DFT results

Compound, Space group, Case, Method, Remark, E_form [eV]
HfZrNbN3, P-6m2, "neutral Zr vacancy, 48-site supercell, all Δμ = 0 relative to the elemental phases", r2SCAN+SOC, doubtful: it includes the strain energy of another functional's geometry, 3.2
InAl2BP4, R3m, "neutral P on the Al site (site 1 of 2), 32-site supercell, all Δμ = 0 relative to the elemental phases", PBEsol, -, 2.5
ordered AlP0.5As0.5, P-4m2, "neutral As vacancy, 32-site supercell, all Δμ = 0 relative to the elemental phases", r²SCAN, -, 4.3
Y2Ni4AuAs3, P-4m2, "neutral Ni vacancy (site 2 of 3), 30-site supercell, all Δμ = 0 relative to the elemental phases", HSE06, doubtful: it includes the strain energy of another functional's geometry, 0.8
LaTi2Ir2, I4/mmm, "neutral La vacancy, 25-atom cell, from the pure elements", HSE06, doubtful: it includes the strain energy of another functional's geometry, 4.2
Hf3AlN2, P6_3/mmc, "neutral Al on the Hf site (6-fold site), 48-site supercell, all Δμ = 0 relative to the elemental phases", r²SCAN, -, 2.5
KAs, P2_12_12_1, "neutral K vacancy (9-fold site), supercell of 32 atoms, under potassium-rich conditions", PBEsol, -, 1.6
Ti4GeSb7, Pm, "neutral Sb vacancy (site 3 of 7), 24-site supercell, all Δμ = 0 relative to the elemental phases", MACE-MPA-0 (machine-learned potential), -, 1.8